Computed values

HSE06 ΔSCF on r2SCAN geometries predicts that Bi_{Y} in cubic yttrium sesquioxide (charge -2, on the Y site with 6 O at 2.25 to 2.33 Å, atom: Bi with 4 O at 2.25 to 2.71 Å, part of the defect) (remark: such values missed their lab check, which had only other elements; the frozen core may make Bi's shifts too large) has a ΔEB(Bi 4f) relative to Bi_Y (q = 0) of -2.13 eV.